Ru(10-10) surface carrying 1.1 adsorbed hydrogen atoms per nm², with no termination before adsorption, 0.92 nm² cell by r2SCAN+rVV10 (remark: r2SCAN+rVV10's magnetism here may be an artefact; this method missed its lab check on level shifts) => work function (WF) 4.95 eV, Δφ vs. the unmodified surface 0.09 eV
monoclinic HfO2 (space group P21/c), Ti-Ba pair (Ti_Hf–Ba_Hf), charge -3, spin 1/2, about C1 symmetry, nucleus: Ti with 6 O at 1.83 to 2.24 Å, part of the defect and with the most spin by HSE06 hybrid DFT (remark: not checked against measurements; the sign means little, as η is near 1) => C_Q(⁴⁷Ti) 20.6 MHz, asymmetry of the EFG tensor 0.98